Ir impurity in ZrN [Fm-3m] (chemical-potential range limited by precipitation of the pure elements or by vacancies forming spontaneously, without other compounds as competing phases) was studied in RPBE on r2SCAN geometries (remark: not checked against measurements), where its activation energy for interstitial diffusion at equilibrium under Zr-rich conditions, referenced to the most stable site equals 6.37 eV and its activation energy for interstitial diffusion at equilibrium under N-rich conditions, referenced to the most stable site equals 6.43 eV.
Within r2SCAN with semicore states, an O atom (bonded to 1 In, 2 Ga and 1 Zn at 1.85 to 2.15 Å) in amorphous phase of In-Ga-Zn-O with 3:2:1 cation stoichiometry (no defects, quench #4) (remark: such values missed their lab check; a learned potential made the glass) is found to have a ¹⁷O C_Q of -3.16 MHz.
Within r2SCAN meta-GGA, a Cd_{Ga}-Si_{Ga} pair in GaP (in the q = 0 charge state) (remark: such values missed their lab check, which had only other elements; one k-point can split like atoms by about 0.3 eV) is found to have an initial-state shift in P 2p core-electron binding energy (ΔCEBE) from its perfect-crystal value, for a single atom 4.2 Å from the defect center of -0.48 eV, a Ga 2p binding-energy shift from the defect-free crystal in the initial-state approximation (average of 4 atoms 5.1 Å from the defect center) of 0.18 eV and an initial-state shift in Ga 2p core-electron binding energy (ΔCEBE) from its perfect-crystal value, for a single atom 5.8 Å from the defect center of 0.12 eV.
Within DFT (PBEsol), an ordered alloy with platinum at a site fraction x = 1/16 on the molybdenum sublattice of Mo [Im-3m] (neutral Mo15Pt supercell, space group Pm-3m, uniaxial tension along [100], transverse stresses relaxed) is found to have a true axial stress σt under 11.1% tensile strain of 20.9 GPa, a true axial stress σt under 12.5% tensile strain of 20.5 GPa and a true axial stress σt under 15% tensile strain of 18.7 GPa.
Zn-Ge codoped zincblende AlN with 4.17% and 4.17% of the cations replaced, respectively (stress-free, Al44Zn2Ge2N48 SQS supercell, one configuration) was studied in r2SCAN+rVV10, where its N effective coordination number equals 4.0 and its d_mean(N), bond length equals 1.892 Å.
Within r2SCAN meta-GGA, an O atom (bonded to 2 In, 1 Ga and 1 Zn; 2.97 Å from the defect) at an O vacancy (charge 0; the missing O was bonded to 1 In, 1 Ga and 2 Zn; nearest metals Zn at 1.8 Å, In at 1.9 Å, Zn at 1.9 Å, Ga at 2.5 Å and Zn at 3.4 Å) in amorphous phase of In-Ga-Zn-O with 1:1:2 cation stoichiometry (remark: not checked against measurements; a learned potential made the glass; with the core hole its sign may differ) is found to have an initial-state O 1s core-level binding energy shift relative to the O average in the defect-free film of -0.06 eV and an O 1s binding energy shift without final-state effects, relative to the same atom in the absence of the defect of 0.09 eV.
Pmc2₁ MgZnO2 with an In-for-Zn substitution level of 3.12% (6.6×10²⁰ cm⁻³) (long-range-ordered alloy, regularly spaced neutral dopants, constrained to the pristine r2SCAN cell, no SO coupling) was studied in LAK on r2SCAN geometries (remark: not checked against measurements), where its height of the Fermi level above the conduction band bottom in the undoped crystal with the same free-electron density and a uniform neutralising background equals 0.741 eV.
Within harmonic transition-state theory on optB88-vdW//rev-vdW-DF2, the reaction Rh(acac)(cod)* → Rh(acac)* + cod* on Rh(111) precovered with 11.4 Al per nm² (1.57 nm² cell, acac: acetylacetonate, cod: 1,5-cyclooctadiene) (remark: the same calculation in rev-vdW-DF2 missed its lab check on clean surfaces' barriers; a bond is so stretched that an adsorbate may be little more than its pieces; the layer has a lower arrangement that the search missed; the barrier may be far too high, as the path may not begin at the reactant's lowest pose; the saddle has no imaginary mode on a rigid slab; the surface itself rearranges; the search may have missed a lower arrangement of the layer; may be too fast, as any rise to the separated fragments isn't counted) is found to have a 200 °C forward rate constant, log10(k/s⁻¹) of 1.9, a 300 °C forward rate constant, log10(k/s⁻¹) of 4.1 and a 400 °C forward rate constant, log10(k/s⁻¹) of 5.6.
a bilayer of GaSe-type In2SeTe (Se-In-In-Te from the bottom) on GaSe-type In2SeTe (Te-In-In-Se from the bottom) in AbbA AbbA stacking (atomic planes listed from the bottom, A/B/C for anions and a/b/c for cations) was studied in rev-vdW-DF2 (remark: not checked against measurements; sensitive to the choice of valence shells), where its energy difference ΔE from the AbbA BccB stacking order equals 108.73 meV per unit cell and its van der Waals gap (distance between facing atomic planes) equals 3.823 Å.
Within PBE0-D3(BJ)/SMD//B3LYP-D4, Si–O bond cleavage in Si(OSiH3)(OH)2-OH (a cluster model of SiO2) by aqueous F⁻ in the presence of NH4⁺ (reactants plus 3 explicit H2O, preformed etchant complex conc. 1 M, associative mechanism) (remark: this method missed its lab check) is found to have a Gibbs free energy change from the separated reactants to the product complex at 25 °C of 12.1 kJ mol⁻¹.
dissociation of adsorbed cyclo[CH(CH3)CH2CH2CH2CH2] into adsorbed cyclo[C(CH3)CH2CH2CH2CH2] and adsorbed H on the Al-terminated D023 ZrAl3(110) slab was studied in RPBE//rev-vdW-DF2 (remark: not checked against measurements), where its reaction energy with each species adsorbed separately equals 0.56 eV.
Within r2SCAN with semicore states, an O atom (bonded to 3 In and 1 Ga at 1.93 to 2.30 Å) in amorphous In-Ga-Zn oxide (In:Ga:Zn = 3:1:1) (defect-free, quenched sample 5) (remark: such values missed their lab check; a learned potential made the glass) is found to have a ¹⁷O C_Q of 1.74 MHz.
polar Pca2₁ ZrO2 containing La on 6.25% of cation sites together with compensating O-site vacancies on 1.56% of O sites (lattice-matched to the polar phase's (111) plane under +1% biaxial strain, own minimum-energy orientation, cation disorder from a single Zr30La2O63 SQS) was studied in r2SCAN meta-GGA (remark: not checked against measurements), where its theoretical band-gap energy (counting any defect levels) equals 3.9 eV.
the reaction HCHO* → HCO* + H* on Ru(0001) precovered with 11.8 O per nm² (1.02 nm² cell) was studied in harmonic transition-state theory on optB88-vdW//rev-vdW-DF2 (remark: the same calculation in rev-vdW-DF2 missed its lab check on clean surfaces' barriers; the barrier may be too high, as the path starts above the reactants' lowest state; any barrier to entering the layer is left out), where its common logarithm of the reaction probability per surface collision from the gas phase at 300 °C, layer blocking not included equals -6.0.
SiH2Cl2* → SiHCl2* + H* on O-precovered, Si-terminated Mo3Si(110) (17.0 O/nm²) (simulation cell of 1.35 nm² in the surface plane) was studied in rev-vdW-DF2 (remark: this method missed its lab check on clean surfaces' barriers; the surface itself rearranges; the layer rearranges into a lower form than its reference; it may split as it lands; the layer has a lower arrangement that the search missed; the barrier may be too high, as the path starts above the reactants' lowest state; counts from the reactant's rearranged layer; the top may be too high, as its layer is in a higher form than the reactant's; the search may have missed a lower arrangement of the layer; may include a further rebuilding of the surface), where its ETS − EIS, with the adsorbed reactant as initial state equals 6.24 eV.
Within DFT (PBEsol), Ti_Cu at the Al-terminated θ-CuAl2(001)/O-terminated α-quartz SiO2(0001) coincidence interface (1.08 nm² of interface per solute atom, surface cell ratio 3:5, relative rotation 15°, residual SiO2 strain 3.5% / -0.4%) (remark: not checked against measurements; an idealized interface, with no sites tried inside the SiO2; the partner has distorted) is found to have a minimum segregation energy over all sites, relative to a substitutional site in bulk CuAl2 (negative if bound) of -0.83 eV.
Zr on Al's site next to Zr on Al's site in wurtzite AlN [P63mc] (charge -1, spin 1/2, about Cs symmetry, nucleus: Al with 4 N at 1.87 to 1.89 Å, 2.82 Å from the atom with the most spin, mean of 2 alike) was studied in DD-PBE0 on HSE06 geometries (remark: the isotropic part lacks core polarization), where its ²⁷Al Fermi contact coupling A_iso equals 1.35 MHz and its axial part b of the aluminum-27 hyperfine interaction (A∥ = A_iso + 2b) equals 1.92 MHz.
Cd_{C} in C [Fd-3m] (charge +1, spin 3/2, about Td symmetry, nucleus: C with 4 C at 1.52 to 1.55 Å, 2.27 Å from the atom with the most spin, mean of 12 alike) was studied in r2SCAN on HSE06 geometries, where its spin density integrated over the atom's Voronoi cell equals 0.040 electrons.
Within r2SCAN+rVV10//rev-vdW-DF2, CHCCHCC on Ir(100) (remark: the same calculation in rev-vdW-DF2 missed its lab check) is found to have a ΔE_form (ref. CH4(g) and H2(g)) of 5.46 eV.
A surface Al atom (bonded to 3 O, and to C of the adsorbate; 0.1 Å below the adsorbate-free surface's top heavy atom) beside intact adsorbed GaMe3 on clean amorphous Al2O3 (coverage 0.90 × 10¹⁴ cm⁻²) was studied in r2SCAN on r2SCAN+rVV10 geometries (remark: one small patch, and a learned potential made the glass; partly dissociated, with a bond stretched by over 18%; at best metastable, as a reacted form is lower), where its ground-state QTAIM charge of Al equals 2.45 e and its q_Bader(Al) with the core hole (hole charge included) equals 2.81 e.
Nb_{Al} in Ga7AlAs8 [F-43m] (atomically ordered alloy) was studied in DD-RSH-CAM, where its PL band width W(300 K) for electron capture by the +1 state equals 0.19 eV.
1T-PtS2 monolayer, free-standing, with one top-side S point vacancy and one Sr atom (transition state for permeation through the layer) was studied in r2SCAN+rVV10, where its height above the mid-plane of the sheet equals -0.23 Å, its Sr Bader charge equals 1.44 e, its Hirshfeld atomic spin moment, Sr equals 0.00 μ_B, its total magnetization equals 0.0 μ_B, its shortest Sr-S distance equals 2.72 Å and its shortest Sr-Pt distance equals 2.79 Å.
The band of the O-H stretch of hydrogen-bonded OH bonded to Si (one mode per cell) at the reacting site before the step O-Ru(C5H5)* + H2O → O-Ru(OH)* + CpH (earlier: RuCp2 binds at O-H and loses Cp as CpH) on α-cristobalite SiO2(101) with a single-silanol density of 4.9 nm⁻² (lateral cell size 1.6 nm²) was studied in r2SCAN+rVV10 (remark: such values missed their lab check in r2SCAN+rVV10), where its harmonic frequency equals 3530 cm-1 and its harmonic wavenumber after deuteration (H → D) equals 2574 cm-1.
Within PW6B95-D3(BJ)//ωB97X-D3(BJ), the gas-phase oxygen transfer Cu(hfac) + N2O → CuO(hfac) + N2 (hfac: hexafluoroacetylacetonate) (remark: the same calculation in ωB97M-V missed its lab check on transition metals' reaction enthalpies) is found to have a reaction enthalpy ΔHr (298 K) of -22.3 kJ mol⁻¹.